An O atom (neighbours Ga at 1.86 Å (which has 4 O), Ga at 1.96 Å (5 O), In at 2.24 Å (6 O), Ga at 2.33 Å (5 O)) in amorphous In-Ga-Zn oxide (In:Ga:Zn = 2:1:3) (defect-free, quenched sample 1) was studied in HSE06 ΔSCF on r2SCAN geometries (remark: not checked against measurements; a learned potential made the glass), where its ΔBE(O 1s) relative to the O mean in the defect-free film equals 0.50 eV. The N_O-Ga_Zn complex in wurtzite ZnO (No. 186) (charge 0, atom: O with 1 Ga at 1.90 Å and 3 Zn at 2.00 to 2.03 Å, 1.9 Å from the defect) was studied in HSE06 ΔSCF on r2SCAN geometries (remark: such values missed their lab check), where its O 1s core-level shift relative to the perfect crystal equals 0.48 eV. Within LAK ΔSCF on r2SCAN geometries, an O atom (neighbours Ga at 1.83 Å (which has 4 O), In at 2.16 Å (5 O), In at 2.30 Å (5 O), In at 2.55 Å (4 O); 2.75 Å from the defect) at an O vacancy holding one H (charge -1; as H on metal; the missing O was bonded to 2 In, 1 Ga and 1 Zn; nearest metals Ga at 1.8 Å, In at 1.9 Å, Zn at 2.6 Å, In at 3.0 Å and Ga at 3.6 Å) in amorphous In-Ga-Zn oxide (In:Ga:Zn = 1:3:2) (remark: not checked against measurements; a learned potential made the glass; it may ionize in a larger cell; metals trap two of the electrons, and in HSE06 such forms are almost never as stable as charge +1; without the cell's charged background, about 0.2 eV higher per unit of positive charge) is found to have a ΔBE(O 1s) relative to the O mean in the defect-free film of 0.39 eV. An O atom (bonded to 2 Ta at 2.01 to 2.09 Å and 1 Hf at 2.14 Å; 1.7 Å into the amorphous HfO2 from the electrode's outer plane) in a stack of amorphous HfO2 layer between (001)-oriented TaN electrodes with an additional 4.8 oxygen atoms per square nanometre was studied in LAK ΔSCF on r2SCAN geometries (remark: atoms' shifts narrowly missed their lab check; one small model of the interface; the stack has a lower, rebuilt form; the shift's zero is unsure by a few tenths of an eV), where its oxygen 1s binding energy minus its average over the amorphous HfO2 region 3 to 5.5 Å away from the metal equals -0.42 eV. An O atom (bonded to 2 Zr at 1.94 to 2.02 Å with an angle of 110°; 3.8 Å into the amorphous ZrO2 from the electrode's outer plane) in a stack of amorphous ZrO2 between TiN(001) electrodes was studied in PBEsol ΔSCF on r2SCAN geometries (remark: atoms' shifts narrowly missed their lab check; one small model of the interface; the stack has a lower, rebuilt form; the shift's zero is unsure by a few tenths of an eV), where its oxygen 1s binding energy minus its average over the amorphous ZrO2 region 3 to 5.5 Å away from the metal equals -0.93 eV, its O 1s binding energy shift due to initial-state effects, relative to the mean over O atoms in the amorphous ZrO2 lying 3 to 5.5 Å from the metal equals -0.79 eV and its electronic relaxation contribution to the O 1s BE shift vs. the average over oxygen atoms 3 to 5.5 Å from the metal in amorphous ZrO2 equals -0.14 eV. An O atom (neighbours In at 2.06 Å (which has 5 O), In at 2.12 Å (5 O), In at 2.20 Å (6 O); 2.49 Å from the defect) at interstitial H (charge -1; as H on metal; nearest metals Zn at 1.7 Å, In at 1.8 Å, In at 2.8 Å, Ga at 3.3 Å and Zn at 3.5 Å) in a-InGaZnO4 model prepared by cooling at 3 K/ps was studied in LAK ΔSCF on r2SCAN geometries (remark: not checked against measurements; a learned potential made the glass; usually not the lowest form at this charge; without the cell's charged background, about 0.2 eV higher per unit of positive charge), where its ΔBE(O 1s) relative to the O mean in the defect-free film equals -0.19 eV. Within LAK ΔSCF on r2SCAN geometries, an O atom (neighbours Zn at 1.95 Å (which has 4 O), Zn at 1.96 Å (4 O), Zn at 2.00 Å (2 O), Zn at 2.24 Å (5 O); 3.77 Å from the defect) at an O vacancy holding one H (charge -1; as H on metal; the missing O was bonded to 4 Zn; nearest metals Zn at 1.8 Å, Zn at 1.9 Å, Zn at 2.2 Å, Zn at 2.8 Å and Zn at 3.4 Å) in In-Zn-O in the amorphous phase (In:Zn at. ratio 1:5) (remark: not checked against measurements; a learned potential made the glass; it may ionize in a larger cell; metals trap two of the electrons, and in HSE06 such forms are almost never as stable as charge +1; without the cell's charged background, about 0.2 eV higher per unit of positive charge) is found to have a ΔBE(O 1s) relative to the O mean in the defect-free film of -0.84 eV. An O atom (neighbours Zn at 1.94 Å (which has 4 O), Zn at 1.96 Å (4 O), Zn at 1.96 Å (4 O), In at 2.28 Å (6 O); 3.84 Å from the defect) at an O vacancy holding one H (charge +1; as H on metal; the missing O was bonded to 2 In and 2 Zn; nearest metals Zn at 2.0 Å, In at 2.2 Å, Zn at 2.2 Å, In at 2.3 Å and Ga at 3.7 Å) in amorphous 5:1:6 indium-gallium-zinc oxide was studied in r2SCAN ΔSCF (remark: not checked against measurements; a learned potential made the glass; without the cell's charged background, about 0.2 eV higher per unit of positive charge), where its ΔBE(O 1s) relative to the O mean in the defect-free film equals -0.13 eV. Interstitial Si in alpha-quartz SiO2 (P3221) (charge +4, atom: O with 3 Si at 1.73 to 1.80 Å, 1.8 Å from the defect) was studied in HSE06 ΔSCF on r2SCAN geometries (remark: such values missed their lab check; an unsure alignment), where its O 1s core-level shift relative to the perfect crystal equals 5.45 eV. An O atom (bonded to C) of intact adsorbed COS on Ir(111) surface with a 1/4 ML (2×2) oxygen overlayer in fcc hollow sites (adsorbed at a surface density of 0.98 × 10¹⁴ per cm²) was studied in RPBE ΔSCF on r2SCAN+rVV10 geometries (remark: not checked against measurements; at best metastable, as a reacted form is lower), where its O 1s core-electron binding energy shift (ΔCEBE) relative to O bound to C in an isolated COS molecule once the adsorbate-free substrate's work function is added equals -4.57 eV. An O atom (bonded to 2 Al at 1.72 to 1.83 Å and 1 Zn at 1.92 Å; 0.6 Å into the amorphous Al2O3 from the interface) in a stack of all-amorphous Al2O3-on-In3GaZn2O8 stack was studied in HSE06 ΔSCF (remark: atoms' shifts narrowly missed their lab check; one small model of the interface; includes this model's interface dipole), where its EB − ⟨EB⟩ for O 1s (average taken inside the amorphous In3GaZn2O8) equals 0.41 eV. An O atom (bonded to H and C; donating an H bond to O) of intact adsorbed hexafluoroacetylacetone (enol) on Ru(0001)-p(2×2)-O (θ = 1/4, hcp sites) (adsorbed at a surface density of 0.99 × 10¹⁴ per cm²) was studied in r2SCAN ΔSCF on r2SCAN+rVV10 geometries (remark: not checked against measurements), where its core-level O 1s binding-energy shift (relative to O bonded to H and C in gaseous Hhfac, after adding the adsorbate-free surface's work function) equals -2.29 eV, its initial-state part of the O 1s shift (relative to O bonded to H and C in gaseous Hhfac, after adding the adsorbate-free surface's work function) equals -0.10 eV and its final-state (screening) part of the O 1s shift (relative to O bonded to H and C in gaseous Hhfac, after adding the adsorbate-free surface's work function) equals -2.19 eV. An O atom (bonded to 3 Hf at 2.11 to 2.38 Å and 1 In at 2.14 Å; 1.5 Å into the amorphous HfO2 from the interface) in a stack of HfO2 on In-terminated InP(001) was studied in PBEsol ΔSCF on HSE06 geometries (remark: atoms' shifts narrowly missed their lab check; one small model of the interface), where its EB − ⟨EB⟩ for O 1s (average taken inside the amorphous HfO2) equals 0.11 eV, its initial-state component of the oxygen 1s chemical shift from the mean peak position inside the amorphous HfO2 equals 0.35 eV and its electronic relaxation contribution to the O 1s BE shift from the average over interior oxygen atoms of the amorphous HfO2 equals -0.24 eV. Within LAK ΔSCF on r2SCAN geometries, an O atom (neighbours Ga at 1.83 Å (which has 4 O), Zn at 1.95 Å (4 O), In at 2.04 Å (6 O); 2.49 Å from the defect) at interstitial H (charge -1; as H on metal; nearest metals Zn at 1.6 Å, Zn at 1.7 Å, Zn at 2.9 Å, In at 2.9 Å and Ga at 3.0 Å) in amorphous 5:1:3 indium-gallium-zinc oxide (remark: not checked against measurements; a learned potential made the glass; usually not the lowest form at this charge; without the cell's charged background, about 0.2 eV higher per unit of positive charge) is found to have a ΔBE(O 1s) relative to the O mean in the defect-free film of -0.42 eV. Within PBEsol ΔSCF on HSE06 geometries, an O atom (bonded to 2 Si at 1.59 to 1.72 Å with an angle of 130°; 2.3 Å from the defect's centre; 1.2 Å into the amorphous SiO2 from the interface) at interstitial H (charge -1; 0.1 Å into the Si from the interface) in a stack of SiO2/Si(110) interface (remark: atoms' shifts narrowly missed their lab check; one small model of the interface) is found to have an EB(O 1s, with defect) − EB(O 1s, same atom without defect) of -1.14 eV, an O 1s initial-state shift referenced to the same atom without the defect of -1.09 eV and a final-state relaxation contribution to the O 1s BE shift vs. the same atom with no defect of -0.05 eV. An O atom (bonded to C; O-C 1.14 Å; one of 2 alike) of intact adsorbed Ni(CO)4 on bare NiAl(110) (coverage 1.08 per nm²) was studied in RPBE ΔSCF on r2SCAN+rVV10 geometries (remark: not checked against measurements; partly dissociated, with a bond stretched by over 18%; at best metastable, as a reacted form is lower), where its O 1s core-electron binding energy shift (ΔCEBE) relative to O bound to C in an isolated Ni(CO)4 molecule once the adsorbate-free substrate's work function is added equals -2.45 eV. An O atom (neighbours Ga at 1.85 Å (which has 3 O), Ga at 1.93 Å (4 O), Zn at 2.02 Å (4 O), Zn at 2.49 Å (5 O); 2.69 Å from the defect) at an O vacancy holding one H (charge +1; as H on metal; the missing O was bonded to 1 In, 1 Ga and 2 Zn; nearest metals Ga at 1.7 Å, In at 2.2 Å, Zn at 2.9 Å, Zn at 3.0 Å and Zn at 3.0 Å) in amorphous In-Ga-Zn oxide (In:Ga:Zn = 3:1:2) was studied in r2SCAN ΔSCF (remark: not checked against measurements; a learned potential made the glass; includes a lasting rearrangement of the glass; without the cell's charged background, about 0.2 eV higher per unit of positive charge), where its ΔBE(O 1s) relative to the O mean in the defect-free film equals 0.46 eV. An O atom (bonded to C, and to Al and Ru of the surface) of intact adsorbed hexafluoroacetylacetone (enol) on bare (110) face of RuAl (adsorbed at a surface density of 1.00 × 10¹⁴ per cm²) was studied in r2SCAN ΔSCF on r2SCAN+rVV10 geometries (remark: not checked against measurements), where its core-level O 1s binding-energy shift (relative to O bonded to C in gaseous Hhfac, after adding the adsorbate-free surface's work function) equals -2.64 eV, its initial-state part of the O 1s shift (relative to O bonded to C in gaseous Hhfac, after adding the adsorbate-free surface's work function) equals 0.51 eV and its final-state (screening) part of the O 1s shift (relative to O bonded to C in gaseous Hhfac, after adding the adsorbate-free surface's work function) equals -3.15 eV. An O atom (bonded to 3 Hf at 2.03 to 2.26 Å; 4.9 Å into the amorphous HfO2 from the interface) in a stack of amorphous HfO2 on monolayer WSe2 was studied in PBEsol ΔSCF on HSE06+D3(BJ) geometries (remark: atoms' shifts narrowly missed their lab check; one small model of the interface), where its EB − ⟨EB⟩ for O 1s (average taken inside the amorphous HfO2) equals -0.27 eV, its initial-state component of the oxygen 1s chemical shift from the mean peak position inside the amorphous HfO2 equals -0.30 eV and its electronic relaxation contribution to the O 1s BE shift from the average over interior oxygen atoms of the amorphous HfO2 equals 0.03 eV. Within PBEsol ΔSCF on r2SCAN geometries, a Sn_Hf center in monoclinic HfO2 (No. 14) (charge 0, atom: O with 3 Hf at 2.11 to 2.20 Å and 1 Sn at 2.39 Å, 2.4 Å from the defect) (remark: such values missed their lab check) is found to have an O 1s XPS chemical shift vs. the equivalent site in the defect-free crystal of -0.28 eV and an O 1s binding energy minus its site-averaged value in the defect-free lattice of -0.04 eV. An O atom (neighbours Zn at 1.96 Å (which has 4 O), In at 2.15 Å (5 O), In at 2.16 Å (6 O), In at 2.25 Å (6 O)) in amorphous 2:1:2 indium-gallium-zinc oxide (pristine structure from quench run 4) was studied in HSE06 ΔSCF on r2SCAN geometries (remark: not checked against measurements; a learned potential made the glass), where its ΔBE(O 1s) relative to the O mean in the defect-free film equals -0.02 eV. An O atom (bonded to 3 Hf at 2.02 to 2.29 Å; 2.1 Å from the defect's centre; 5.6 Å into the amorphous HfO2 from the interface) at an O vacancy (charge +2; 5.8 Å into the amorphous HfO2 from the interface) in a stack of amorphous HfO2 on amorphous InGa3Zn2O8 was studied in r2SCAN ΔSCF on HSE06 geometries (remark: atoms' shifts narrowly missed their lab check; one small model of the interface), where its EB(O 1s, with defect) − EB(O 1s, same atom without defect) equals 0.57 eV. An O atom (bonded to 2 Si at 1.65 to 1.66 Å with an angle of 121°; 2.8 Å from the defect's centre; 1.0 Å into the amorphous SiO2 from the interface at the Si face (0001) of 4H-SiC) at an O dangling bond (backed by one Si) with F in place of the O (charge 0; 3.3 Å into the amorphous SiO2 from the interface at the Si face (0001) of 4H-SiC) in a stack of SiO2/4H-SiC (polar faces) was studied in PBEsol ΔSCF on HSE06 geometries (remark: atoms' shifts narrowly missed their lab check; one small model of the interface), where its O 1s core-level shift with respect to the mean binding energy in the interior of a-SiO2 without the defect equals -0.83 eV, its O 1s core-level shift in the initial-state approximation, relative to the average for atoms inside the amorphous SiO2 in the absence of the defect equals -0.11 eV and its final-state relaxation component of the oxygen 1s photoemission shift from the average line inside the amorphous SiO2 before the defect is introduced equals -0.72 eV. An O atom (bonded to H and C; accepting an H bond from O, donating an H bond to O) of intact adsorbed hexafluoroacetylacetone (enol) on TiN(111) with a complete O monolayer at the would-be N positions and 1/3 ML of H bound to O (adsorbed at a surface density of 1.08 × 10¹⁴ per cm²) was studied in r2SCAN ΔSCF on r2SCAN+rVV10 geometries (remark: not checked against measurements; an idealized termination; a bond of the surface opens), where its core-level O 1s binding-energy shift (relative to O bonded to H and C in gaseous Hhfac, after adding the adsorbate-free surface's work function) equals -3.35 eV, its initial-state part of the O 1s shift (relative to O bonded to H and C in gaseous Hhfac, after adding the adsorbate-free surface's work function) equals -1.78 eV and its final-state (screening) part of the O 1s shift (relative to O bonded to H and C in gaseous Hhfac, after adding the adsorbate-free surface's work function) equals -1.57 eV.